Calculated properties

GGA-PBE run on orthorhombic YScInN3 (space group #44) finished: energy of formation = -1.1 eV per atom
PBE+D3(BJ) run on SnO (space group Pmn21) finished: energy of formation = -1.3 eV per atom [expt.: SnO (tetragonal, P4/nmm): formation enthalpy = -286 kJ/mol]
PBE+D3 run on MgSnP2 (space group I-42d) finished: energy of formation = -0.4 eV per atom
DFT-LDA run on rhombohedral In2CTe (space group #160) (remark: doubtful: it includes the strain energy of another functional's geometry) finished: energy of formation = 0.5 eV per atom
GGA-PBEsol run on trigonal Ge3Sn (space group #164) finished: energy of formation = 0.0 eV per atom
MACE-MPA-0 (machine-learned potential) run on monoclinic Ag3InBi2O6 (space group #12) finished: energy of formation = -1.0 eV per atom
PET-MAD-S 1.6 (machine-learned potential) run on monoclinic MoSeTe (space group #6), 2D sheet, layer count 1 (remark: doubtful: it includes the strain energy of another functional's geometry) finished: energy of formation = -0.4 eV per atom
r2SCAN+rVV10 run on trigonal Sn3GeSe8 (space group #164), 2D sheet, layer count 1 (remark: doubtful: it includes the strain energy of another functional's geometry) finished: energy of formation = -0.3 eV per atom
MACE-MPA-0 (machine-learned potential) run on cubic Rb2TeCl6 (rubidium hexachlorotellurate) (space group #225) finished: energy of formation = -1.4 eV per atom [expt.: formation enthalpy = -1237 kJ/mol (single crystal, 298 K)]
WC run on Al2PAs (space group Pmc21) (remark: doubtful: it includes the strain energy of another functional's geometry) finished: energy of formation = -0.5 eV per atom
GGA-PBE run on rhombohedral molybdenum disulphide, 2D sheet, layer count 1 (remark: doubtful: it includes the strain energy of another functional's geometry) finished: energy of formation = -0.9 eV per atom
revPBE run on rhombohedral NaLiTiMoO6 (space group #146) (remark: doubtful: it includes the strain energy of another functional's geometry) finished: energy of formation = -2.2 eV per atom
r²SCAN run on monoclinic La5YTa2O14 (space group #12) finished: energy of formation = -3.7 eV per atom
DFT-LDA run on trigonal CoI2 (cobalt iodide) (space group #164), 2D sheet, layer count 1 (remark: doubtful: it includes the strain energy of another functional's geometry) finished: energy of formation = -0.3 eV per atom
r²SCAN run on rhombohedral tricalcium silicate (space group #160) (remark: doubtful: it includes the strain energy of another functional's geometry) finished: energy of formation = -3.3 eV per atom [expt.: formation enthalpy = -700.6 kcal/mol, or -3.376 eV/atom (hatrurite)]
GGA-PBEsol run on monoclinic cobalt monogermanide (space group #12) finished: energy of formation = -0.3 eV per atom